crystal	symmetry	system	functional	remark	E_surf [J m⁻²]
Co-Cu compound CoCu2	I4/mmm	(001) facet, d_slab = 16.5 Å	PBEsol	-	1.82
LaTaO4 (lanthanum tantalum oxide)	I41/a	(101) facet, d_slab = 14.6 Å	rMS-RPBEl	doubtful: it includes the strain energy of another functional's geometry	0.72
Pb2 S2 Sn1 Te1(10-10)	P-3m1	d_slab = 3.7 Å	PET-OMat-S (machine-learned potential)	doubtful: the cell's symmetry or starting geometry may have kept it from a lower structure	0.36
Na3LiWO5 (sodium lithium tungsten oxide)	P-1	(110) facet, d_slab = 8.7 Å	PET-OMAD-S (machine-learned potential)	-	0.47
Ba-Pd-Ga compound BaPd2Ga	P63/mmc	(11-20) facet, d_slab = 8.8 Å	HSE06	doubtful: it includes the strain energy of another functional's geometry	0.77
ZnP2 (zinc phosphide)	Pna21	(100) facet, d_slab = 13.8 Å	PBEsol+D3(BJ)	-	0.94
Hf-Mo-Pd compound Hf4MoPd	P4/mmm	(110) facet, d_slab = 9.4 Å	rMS-RPBEl	doubtful: it includes the strain energy of another functional's geometry	1.79
Cd2Zn3S5 (cadmium zinc sulfide)	C2	(100) facet, d_slab = 17.6 Å	vdW-DF3-opt2	doubtful: it includes the strain energy of another functional's geometry	0.94
Ta2Ni3	P4/nmm	(100) surface, 9.4 Å film	EAM (force field)	-	2.18
Zr-Al compound Zr3Al2	P42/mnm	(100) facet, d_slab = 7.6 Å	LDA	doubtful: it includes the strain energy of another functional's geometry	2.12
Sc3In2Te6 (scandium indium telluride)	C2/m	(110) facet, d_slab = 17.8 Å	HSE06	doubtful: it includes the strain energy of another functional's geometry	0.34
Nb-Ir-In compound Nb2Ir2In	P4/mbm	(100) facet, d_slab = 11.5 Å	LDA	doubtful: it includes the strain energy of another functional's geometry	2.57
Zr-Rh-Au compound ZrRhAu	I4mm	(110) facet, d_slab = 12.1 Å	PBEsol	-	1.56
PoGa2Se4	I4/m	(100) surface, 11.3 Å film	PBEsol	-	0.30
Ru-Co-Ni-Al compound Ru3CoNiAl5	P4mm	(110) facet, d_slab = 6.3 Å	BEEF-vdW	doubtful: it includes the strain energy of another functional's geometry	2.19
PtSn2	P21/c	(001) surface, 12.0 Å film	PET-OMAD-S (machine-learned potential)	-	0.75
Zn-Al compound ZnAl3	P4/mmm	(110) facet, d_slab = 10.0 Å	r2SCAN+D3(BJ)-ATM	-	1.18
Ge3 Se1 Sn2 Te4(100)	Imm2	d_slab = 8.4 Å	SevenNet-0 (machine-learned potential)	-	0.19
Cd3 Se2 Te1(010)	Fdd2	d_slab = 6.6 Å	r2SCAN+D3(BJ)-ATM+SOC	doubtful: it includes the strain energy of another functional's geometry	0.42
CoFe	Pm-3m	(110) surface, 7.9 Å film	HSE06	doubtful: it includes the strain energy of another functional's geometry	2.69
SrNi2Si2	I4/mmm	(101) surface, 11.2 Å film	rMS-RPBEl	doubtful: it includes the strain energy of another functional's geometry	1.10
TiPdSi (titanium palladium silicide)	Pnma	(001) facet, d_slab = 14.7 Å	r2SCAN+D3(BJ)	-	2.83
Sc2HfRu3	P4/mmm	(101) surface, 12.1 Å film	HSE12	doubtful: it includes the strain energy of another functional's geometry	2.51
Ti-Nb-Pt compound Ti4Nb3Pt2	P-3m1	(10-10) facet, d_slab = 7.7 Å	PBEsol	-	2.63